DFT results

1. Ba₂SrZn₃O₆ (C2, #5): MACE-MPA-0 (machine-learned potential) speed of sound (shear waves, polycrystal) 2.438 km s⁻¹, Debye temperature from elastic wave velocities 316.4 K
2. Hf₃RhCu₂ (P4/mmm, #123), (110) slab, 9.2 Å thin film: HSE12 calculated band gap 0.00 eV